Computed values

Ta₃B₂ (P4/mbm, no. 127); PET-OMAD-S (machine-learned potential); formation energy -0.72 eV/atom
Al₂Ga₂PN₃ (P3m1, no. 156); PET-MAD-S 1.6 (machine-learned potential); formation energy -0.72 eV/atom
Sc₃CdN (Pm-3m, no. 221); optB88-vdW; formation energy -1.11 eV/atom
Zn₃CdTe₄ (P-43m, no. 215); PET-OMat-S (machine-learned potential); formation energy -0.46 eV/atom